Within r2SCAN+rVV10, atomic Cl adsorbed on bare Pt(111) (coverage 0.94 per nm²) (remark: the program warned about an electronic state) is found to have a deformation energy of the surface of 0.29 eV, an interaction energy of the deformed adsorbate and surface of -3.29 eV, a nonlocal dispersion term of the adsorption energy of -0.22 eV, a zero-point energy change on adsorption of 0.03 eV and a highest harmonic wavenumber of the adsorbate of 233 cm-1.

dicobalt hexacarbonyl tert-butylacetylene adsorbed on 4H-SiC(0001), with one OH on each top Si atom (coverage 0.56 per nm², intact) was studied in r2SCAN+rVV10 (remark: an idealized termination), where its deformation energy of the surface equals 0.05 eV, its deformation energy of the adsorbate equals 0.01 eV, its interaction energy of the deformed adsorbate and surface equals -0.91 eV and its nonlocal dispersion term of the adsorption energy equals -0.64 eV.

Within r2SCAN+rVV10, H2O2 adsorbed on Si(100)-(2×1), with one OH and one H on each dimer, and every OH on the same side of the row (coverage 0.85 per nm², intact) (remark: at best metastable, as a reacted form is lower in r2SCAN+rVV10) is found to have a deformation energy of the surface of 0.09 eV, a deformation energy of the adsorbate of 0.02 eV, an interaction energy of the deformed adsorbate and surface of -0.89 eV, a nonlocal dispersion term of the adsorption energy of -0.16 eV, a zero-point energy change on adsorption of 0.06 eV and a highest harmonic wavenumber of the adsorbate of 3691 cm-1.

the SF4 adsorption complex on clean Rh(111) (undissociated, 1.01 molecules/nm²) was studied in r2SCAN+rVV10, where its deformation energy of the surface equals 0.12 eV, its deformation energy of the adsorbate equals 0.66 eV, its interaction energy of the deformed adsorbate and surface equals -2.26 eV, its nonlocal dispersion term of the adsorption energy equals -0.41 eV, its zero-point energy change on adsorption equals -0.01 eV and its highest harmonic wavenumber of the adsorbate equals 699 cm-1.

SiCl4 on NH2/H-terminated GaN(10-10), one NH2 per top Ga and one H per top N (undissociated, 1.01 molecules/nm²) was studied in r2SCAN+rVV10 (remark: at best metastable, as a reacted form is lower in r2SCAN+rVV10), where its deformation energy of the surface equals 1.34 eV, its deformation energy of the adsorbate equals 3.16 eV, its interaction energy of the deformed adsorbate and surface equals -5.70 eV, its nonlocal dispersion term of the adsorption energy equals -0.49 eV, its zero-point energy change on adsorption equals 0.02 eV and its highest harmonic wavenumber of the adsorbate equals 480 cm-1.

Within r2SCAN+rVV10, SiI4 adsorbed on Si0.5Ge0.5(100)-(2×1), with one H on each dimer atom (coverage 0.82 per nm², intact) (remark: one random arrangement of the alloy) is found to have a deformation energy of the surface of 0.01 eV, a deformation energy of the adsorbate of 0.00 eV, an interaction energy of the deformed adsorbate and surface of -0.49 eV, a nonlocal dispersion term of the adsorption energy of -0.38 eV, a zero-point energy change on adsorption of 0.01 eV and a highest harmonic wavenumber of the adsorbate of 404 cm-1.

PH3 on clean Cu2O(111) (undissociated, 0.81 molecules/nm²) was studied in r2SCAN+rVV10 (remark: distant slab atoms move, so it may depend on the cell's size; the surface is metastable, as it has a lower form), where its deformation energy of the surface equals 0.31 eV, its deformation energy of the adsorbate equals 0.07 eV, its interaction energy of the deformed adsorbate and surface equals -2.01 eV, its nonlocal dispersion term of the adsorption energy equals -0.18 eV, its zero-point energy change on adsorption equals 0.09 eV and its highest harmonic wavenumber of the adsorbate equals 2450 cm-1.

H2S/β-Ga2O3(010) (clean surface) (undissociated, 0.73 molecules/nm²) was studied in r2SCAN+rVV10 (remark: the surface is metastable, as it has a lower form; at best metastable, as a reacted form is lower in r2SCAN+rVV10), where its deformation energy of the surface equals 0.39 eV, its deformation energy of the adsorbate equals 0.04 eV, its interaction energy of the deformed adsorbate and surface equals -1.50 eV, its nonlocal dispersion term of the adsorption energy equals -0.19 eV, its zero-point energy change on adsorption equals 0.08 eV and its highest harmonic wavenumber of the adsorbate equals 2279 cm-1.

Within r2SCAN+rVV10, HCHO adsorbed on bare C54-TiSi2(001) (coverage 0.64 per nm², intact) (remark: the thin slab distorts; the surface is metastable, as it has a lower form) is found to have a deformation energy of the surface of 0.16 eV, a deformation energy of the adsorbate of 2.63 eV, an interaction energy of the deformed adsorbate and surface of -5.37 eV, a nonlocal dispersion term of the adsorption energy of -0.20 eV, a zero-point energy change on adsorption of 0.08 eV and a highest harmonic wavenumber of the adsorbate of 3043 cm-1.

Within r2SCAN+rVV10, Ta(NMe2)5 adsorbed on amorphous SiO2 with 4.1 OH per nm² (undissociated, 0.69 molecules/nm²) (remark: one small patch, and a learned potential made the glass; the surface is metastable, as it has a lower form; at best metastable, as a reacted form is lower in r2SCAN+rVV10) is found to have a deformation energy of the surface of 0.23 eV, a deformation energy of the adsorbate of 0.23 eV, an interaction energy of the deformed adsorbate and surface of -1.62 eV and a nonlocal dispersion term of the adsorption energy of -0.74 eV.

Within r2SCAN+rVV10, GaEt3 adsorbed on bare amorphous InGaZnO4 (undissociated, 0.86 molecules/nm²) (remark: partly dissociated, with a bond stretched by over 18%; one small patch, and a learned potential made the glass; at best metastable, as a reacted form is lower in r2SCAN+rVV10) is found to have a deformation energy of the surface of 1.13 eV, a deformation energy of the adsorbate of 2.02 eV, an interaction energy of the deformed adsorbate and surface of -5.23 eV and a nonlocal dispersion term of the adsorption energy of -0.71 eV.

N2O on clean MgO(100) (undissociated, 0.71 molecules/nm²) was studied in r2SCAN+rVV10, where its deformation energy of the surface equals 0.01 eV, its deformation energy of the adsorbate equals 0.00 eV, its interaction energy of the deformed adsorbate and surface equals -0.34 eV, its nonlocal dispersion term of the adsorption energy equals -0.14 eV, its zero-point energy change on adsorption equals 0.02 eV and its highest harmonic wavenumber of the adsorbate equals 2345 cm-1.

N2 adsorbed on β-Si3N4(0001) with 6.0 NH2 and 6.0 NH per nm² (coverage 0.67 per nm², intact) was studied in r2SCAN+rVV10, where its deformation energy of the surface equals 0.00 eV, its deformation energy of the adsorbate equals 0.00 eV, its interaction energy of the deformed adsorbate and surface equals -0.13 eV, its nonlocal dispersion term of the adsorption energy equals -0.08 eV, its zero-point energy change on adsorption equals 0.02 eV and its highest harmonic wavenumber of the adsorbate equals 2421 cm-1.

SiH3 adsorbed on amorphous HfO2 with 6.7 OH per nm² (coverage 0.84 per nm², intact) was studied in r2SCAN+rVV10 (remark: one small patch, and a learned potential made the glass), where its deformation energy of the surface equals 2.19 eV, its deformation energy of the adsorbate equals 0.02 eV, its interaction energy of the deformed adsorbate and surface equals -3.15 eV, its nonlocal dispersion term of the adsorption energy equals -0.24 eV, its zero-point energy change on adsorption equals 0.16 eV and its highest harmonic wavenumber of the adsorbate equals 2214 cm-1.

MeSO3H adsorbed on Ru(0001), with a full layer of H in fcc hollows (undissociated, 0.99 molecules/nm²) was studied in r2SCAN+rVV10, where its deformation energy of the surface equals 0.01 eV, its deformation energy of the adsorbate equals 0.02 eV, its interaction energy of the deformed adsorbate and surface equals -0.48 eV and its nonlocal dispersion term of the adsorption energy equals -0.29 eV.

tBuCOOH adsorbed on diamond(100)-(2×1), with one H on each dimer atom (undissociated, 0.99 molecules/nm²) was studied in r2SCAN+rVV10, where its deformation energy of the surface equals 0.00 eV, its deformation energy of the adsorbate equals 0.01 eV, its interaction energy of the deformed adsorbate and surface equals -0.44 eV and its nonlocal dispersion term of the adsorption energy equals -0.34 eV.

SiMe2(NMe2)2 adsorbed on hydroxylated wurtzite ZnO(10-10), with 3.0 terminal OH, 3.0 bridging OH and 3.0 H2O per nm² (undissociated, 0.75 molecules/nm²) was studied in r2SCAN+rVV10, where its deformation energy of the surface equals 0.35 eV, its deformation energy of the adsorbate equals 0.16 eV, its interaction energy of the deformed adsorbate and surface equals -1.36 eV and its nonlocal dispersion term of the adsorption energy equals -0.52 eV.

SiH3Cl on clean NiAl(110) (undissociated, 1.08 molecules/nm²) was studied in r2SCAN+rVV10 (remark: partly dissociated, with a bond stretched by over 18%; at best metastable, as a reacted form is lower in r2SCAN+rVV10), where its deformation energy of the surface equals 0.48 eV, its deformation energy of the adsorbate equals 2.18 eV, its interaction energy of the deformed adsorbate and surface equals -3.97 eV, its nonlocal dispersion term of the adsorption energy equals -0.30 eV, its zero-point energy change on adsorption equals -0.04 eV and its highest harmonic wavenumber of the adsorbate equals 2205 cm-1.

adsorbed H2O on a-Si2N2O with coverages of 1.7 nm⁻² NH2, 3.4 nm⁻² OH and 3.4 nm⁻² NH (undissociated, 0.85 molecules/nm²) was studied in r2SCAN+rVV10 (remark: one small patch, and a learned potential made the glass; the surface is metastable, as it has a lower form), where its deformation energy of the surface equals 0.18 eV, its deformation energy of the adsorbate equals 0.02 eV, its interaction energy of the deformed adsorbate and surface equals -1.09 eV, its nonlocal dispersion term of the adsorption energy equals -0.13 eV, its zero-point energy change on adsorption equals 0.13 eV and its highest harmonic wavenumber of the adsorbate equals 3577 cm-1.

Within r2SCAN+rVV10, Fe(acac)3/hydroxylated α-Al2O3(0001), bridging OH density 15.3 nm⁻² (undissociated, 0.73 molecules/nm²) is found to have a deformation energy of the surface of 0.13 eV, a deformation energy of the adsorbate of 0.31 eV, an interaction energy of the deformed adsorbate and surface of -1.73 eV and a nonlocal dispersion term of the adsorption energy of -0.90 eV.

SiH3(NMe2) adsorbed on TiN(111), with a full layer of O in the places of the next N (coverage 1.08 per nm², intact) was studied in r2SCAN+rVV10 (remark: an idealized termination; a bond of the surface opens), where its deformation energy of the surface equals 1.35 eV, its deformation energy of the adsorbate equals 0.21 eV, its interaction energy of the deformed adsorbate and surface equals -2.53 eV and its nonlocal dispersion term of the adsorption energy equals -0.34 eV.

O2 adsorbed on bare W(110) (coverage 0.88 per nm², intact) was studied in r2SCAN+rVV10 (remark: at best metastable, as a reacted form is lower in r2SCAN+rVV10), where its deformation energy of the surface equals 0.43 eV, its deformation energy of the adsorbate equals 0.15 eV, its interaction energy of the deformed adsorbate and surface equals -1.97 eV, its nonlocal dispersion term of the adsorption energy equals -0.11 eV, its zero-point energy change on adsorption equals 0.05 eV and its highest harmonic wavenumber of the adsorbate equals 1277 cm-1.

Within r2SCAN+rVV10, BuPO3H2 adsorbed on bare α-MoO3(010) (undissociated, 0.77 molecules/nm²) is found to have a deformation energy of the surface of 1.21 eV, a deformation energy of the adsorbate of 0.30 eV, an interaction energy of the deformed adsorbate and surface of -2.54 eV and a nonlocal dispersion term of the adsorption energy of -0.52 eV.

O2/hydroxylated bixbyite In2O3(111), bridging OH density 3.4 nm⁻² (undissociated, 0.56 molecules/nm²) was studied in r2SCAN+rVV10, where its deformation energy of the surface equals 0.00 eV, its deformation energy of the adsorbate equals 0.00 eV, its interaction energy of the deformed adsorbate and surface equals -0.24 eV, its nonlocal dispersion term of the adsorption energy equals -0.13 eV, its zero-point energy change on adsorption equals 0.02 eV and its highest harmonic wavenumber of the adsorbate equals 1592 cm-1.

Within r2SCAN+rVV10, SiCl4/hydroxylated bixbyite Y2O3(111), bridging OH density 3.1 nm⁻² (undissociated, 0.52 molecules/nm²) (remark: at best metastable, as a reacted form is lower in r2SCAN+rVV10) is found to have a deformation energy of the surface of 1.55 eV, a deformation energy of the adsorbate of 3.84 eV, an interaction energy of the deformed adsorbate and surface of -7.46 eV, a nonlocal dispersion term of the adsorption energy of -0.41 eV, a zero-point energy change on adsorption of 0.02 eV and a highest harmonic wavenumber of the adsorbate of 888 cm-1.

Within r2SCAN+rVV10, Te(SiMe3)2 adsorbed on bare Cu(111) (undissociated, 0.67 molecules/nm²) is found to have a deformation energy of the surface of 0.05 eV, a deformation energy of the adsorbate of 0.13 eV, an interaction energy of the deformed adsorbate and surface of -1.74 eV and a nonlocal dispersion term of the adsorption energy of -0.77 eV.

aniline adsorbed on Ge(100)-(2×1), with one OH and one H on each dimer, and every OH on the same side of the row (undissociated, 0.78 molecules/nm²) was studied in r2SCAN+rVV10, where its deformation energy of the surface equals 0.07 eV, its deformation energy of the adsorbate equals 0.02 eV, its interaction energy of the deformed adsorbate and surface equals -0.88 eV and its nonlocal dispersion term of the adsorption energy equals -0.27 eV.

Within r2SCAN+rVV10, atomic Cl adsorbed on fluorinated rutile SnO2(110), with 4.7 terminal F and 4.7 bridging F per nm² (coverage of 0.78 × 10¹⁴ cm⁻²) is found to have a deformation energy of the surface of 0.01 eV, an interaction energy of the deformed adsorbate and surface of -0.27 eV, a nonlocal dispersion term of the adsorption energy of -0.11 eV and a zero-point energy change on adsorption of 0.01 eV.

Within r2SCAN+rVV10, clean monoclinic ZrO2(-111) substrate after PH3 adsorption (undissociated, 0.75 molecules/nm²) is found to have a deformation energy of the surface of 0.07 eV, a deformation energy of the adsorbate of 0.05 eV, an interaction energy of the deformed adsorbate and surface of -0.82 eV, a nonlocal dispersion term of the adsorption energy of -0.17 eV, a zero-point energy change on adsorption of 0.07 eV and a highest harmonic wavenumber of the adsorbate of 2463 cm-1.

Hf(NEtMe)4 adsorbed on bare NiSi(010), in the setting Pnma, whose b is the shortest axis (undissociated, 0.44 molecules/nm²) was studied in r2SCAN+rVV10 (remark: the thin slab distorts; the surface is metastable, as it has a lower form), where its deformation energy of the surface equals 0.64 eV, its deformation energy of the adsorbate equals 2.49 eV, its interaction energy of the deformed adsorbate and surface equals -6.25 eV and its nonlocal dispersion term of the adsorption energy equals -1.39 eV.

HNEt2 adsorbed on bare Co(0001) (undissociated, 1.19 molecules/nm²) was studied in r2SCAN+rVV10, where its deformation energy of the surface equals 0.16 eV, its deformation energy of the adsorbate equals 0.14 eV, its interaction energy of the deformed adsorbate and surface equals -1.57 eV and its nonlocal dispersion term of the adsorption energy equals -0.48 eV.